| Formula | System | Functional | Remark | Result |
|---|---|---|---|---|
| SiI2N(C(CH3)(NCH3))(CH3) adsorbed on Si-terminated IrSi(011) (axes b < a < c) | - | rev-vdW-DF2 | some starts fell apart, so it may be short-lived | d_min(N–Si), adsorbate N to surface Si 1.87 angstrom; d_min(Si–Ir), adsorbate Si to surface Ir 2.27 angstrom; d_min(I–Si), adsorbate I to surface Si 2.85 angstrom; r_max(C–N), adsorbate-internal bonds 1.47 angstrom; d(C–C) in the adsorbate 1.50 angstrom; adsorbate N–Si bond length 1.83 angstrom |
| bilayer of a-Al2O3 on top of a-Si3N4 | O atom (bonded to 3 Al at 1.78 to 1.82 Å; 0.4 Å into the amorphous Al2O3 from the interface) in a stack | PBEsol ΔSCF on HSE06 geometries | atoms' shifts narrowly missed their lab check; one small model of the interface | O 1s binding energy shift relative to the average inside the amorphous Al2O3 -0.20 eV; initial-state O 1s core-level shift with respect to the average line position inside the a-Al2O3 -0.05 eV; O 1s final-state shift vs. the mean BE inside the a-Al2O3 layer -0.15 eV |
| amorphous multicomponent oxide with In, Ga and Zn cations in a mole ratio of 1:1:2 | O atom (bonded to 2 In and 1 Ga at 1.89 to 2.11 Å), sample 3, generated by quenching, no defect introduced | r2SCAN with semicore states | such values missed their lab check; a learned potential made the glass | C_Q(¹⁷O) 5.53 MHz |
| the gas-phase dissociation Al(CF3)3 → Al(CF3)2 + CF3 | - | B2GP-PLYP-D3(BJ)//ωB97X-D3(BJ) | not checked against measurements | 0 K bond dissociation energy 3.11 eV |
| amorphous In-Ga-Zn oxide (In:Ga:Zn = 2:1:2) | O atom (bonded to 1 In, 1 Ga and 2 Zn; to 1 In, 1 Ga and 1 Zn without the defect; 3.46 Å from the defect) at an O vacancy holding one H (charge +1; as H on metal; the missing O was bonded to 1 In and 2 Ga; nearest metals Ga at 2.1 Å, Ga at 2.4 Å, In at 2.7 Å, Zn at 3.2 Å and Zn at 3.2 Å) | HSE06 on r2SCAN geometries | such values missed their lab check; a learned potential made the glass | C_Q(¹⁷O) 4.58 MHz |
| SiHN(C(CH3)(NCH3))(CH3) adsorbed on Ru/Si-terminated CsCl-type RuSi(110) | - | r2SCAN+rVV10//rev-vdW-DF2 | the same calculation in rev-vdW-DF2 missed its lab check | formation energy referenced to gas-phase CH4, NH3, SiH4 and H2 2.95 eV |
| amorphous multicomponent oxide with In, Ga and Zn cations in a mole ratio of 2:1:1 | O atom (bonded to 1 In, 1 Ga and 1 Zn; 2.89 Å from the defect) at an O vacancy holding one H (charge -1; as H on metal; the missing O was bonded to 4 In; nearest metals In at 1.9 Å, In at 2.4 Å, In at 2.7 Å, In at 2.9 Å and In at 3.5 Å) | LAK on r2SCAN geometries | such values missed their lab check; a learned potential made the glass; it may ionize in a larger cell; metals trap two of the electrons, and in HSE06 such forms are almost never as stable as charge +1 | C_Q(¹⁷O) 2.25 MHz |
| gaseous AlMe2(hmds) | hmds: bis(trimethylsilyl)amido | PBE0-D3(BJ) | - | R(Al-C), central atom-ligand 1.953 angstrom; R(Al-N), central atom-ligand 1.807 angstrom; IAO partial charge of the central Al atom 1.19 e; QTAIM atomic charge q(Al) at the central atom 2.35 e |